DFT results

Crystal  Symmetry  Case  Functional  Remark  Result
CaC4O4(110)  I41/amd, No. 141  4.9-Å-thick slab  HSE06  -  average distance from each atom to its closest neighbor 1.345 Å; distance between the top and bottom atomic planes of the slab 4.262 Å; minimum interatomic distance 1.209 Å
Zr6Zn5In(001)  Immm, No. 71  19.6-Å-thick slab  r2SCAN  -  average distance from each atom to its closest neighbor 2.882 Å; distance between the top and bottom atomic planes of the slab 18.22 Å; minimum interatomic distance 2.826 Å
LaY5Bi6  C2/m  (010) surface, 6.7 Å film  r2SCAN  -  average distance from each atom to its closest neighbor 3.134 Å; distance between the top and bottom atomic planes of the slab 4.897 Å; minimum interatomic distance 3.061 Å
BaYNO  Pca21  (100) surface, 7.1 Å film  HSE06  -  average distance from each atom to its closest neighbor 2.253 Å; distance between the top and bottom atomic planes of the slab 5.014 Å; minimum interatomic distance 2.115 Å
HfVS2Te2  P2/m  sheet, 1 layer  rev-vdW-DF2  -  average distance from each atom to its closest neighbor 2.547 Å; separation of the outermost nuclei along the surface normal 3.882 Å; lattice parameter a 3.521 Å; b lattice parameter 6.193 Å
WMo2Ge6(010)  Fmmm, No. 69  8.2-Å-thick slab  r2SCAN  -  average distance from each atom to its closest neighbor 2.648 Å; distance between the top and bottom atomic planes of the slab 6.771 Å; minimum interatomic distance 2.628 Å
FrZnBi  -  film with its surfaces parallel to the (11-20) planes, roughly 9 Å in thickness, outermost Bi sites occupied by As  PBEsol  -  average distance from each atom to its closest neighbor 2.807 Å; separation of the outermost nuclei along the surface normal 7.512 Å; dNN between a substituted site and the rest of the film 2.308 Å
Ca3MgIn4(110)  P4/mmm, No. 123  5.3-Å-thick slab  r2SCAN  -  average distance from each atom to its closest neighbor 3.211 Å; minimum interatomic distance 3.087 Å
AgCrP2S6  P2/c  sheet, 2 layers  r2SCAN+rVV10  not the ground state  average distance from each atom to its closest neighbor 2.125 Å; separation of the outermost nuclei along the surface normal 10.29 Å; mean interlayer spacing ⟨d⟩ 6.537 Å
WRh3Al2  -  film with its surfaces parallel to the (101) planes, film thickness ca. 11 Å, Miller indices {301} in the underlying tetragonal lattice, Co substitution at the outermost Al positions  PBEsol  -  average distance from each atom to its closest neighbor 2.525 Å; separation of the outermost nuclei along the surface normal 10.19 Å; dNN between a substituted site and the rest of the film 2.494 Å
Pd5Ag4  I4/mmm  (100) surface, 8.4 Å film  r2SCAN  -  average distance from each atom to its closest neighbor 2.751 Å; distance between the top and bottom atomic planes of the slab 7.182 Å; minimum interatomic distance 2.725 Å
Sc2TiB6(10-10)  P6/mmm, No. 191  18.5-Å-thick slab  r2SCAN  -  average distance from each atom to its closest neighbor 1.974 Å; distance between the top and bottom atomic planes of the slab 17.32 Å; minimum interatomic distance 1.610 Å
MgZn5O6(100)  C2/m, No. 12  6.4-Å-thick slab  HSE06  -  average distance from each atom to its closest neighbor 2.115 Å; distance between the top and bottom atomic planes of the slab 4.280 Å; minimum interatomic distance 2.102 Å
KNa2VO4(100)  I-42m, No. 121  11.5-Å-thick slab  HSE06  -  average distance from each atom to its closest neighbor 1.969 Å; distance between the top and bottom atomic planes of the slab 10.27 Å; minimum interatomic distance 1.675 Å
MnSi2(001)  I4/mmm, No. 139  11.0-Å-thick slab  PBEsol  -  average distance from each atom to its closest neighbor 2.432 Å; distance between the top and bottom atomic planes of the slab 9.927 Å; minimum interatomic distance 2.395 Å
LaNiSnSi(001)  Cmcm, No. 63  6.5-Å-thick slab  r2SCAN  -  average distance from each atom to its closest neighbor 2.583 Å; distance between the top and bottom atomic planes of the slab 4.935 Å; minimum interatomic distance 2.233 Å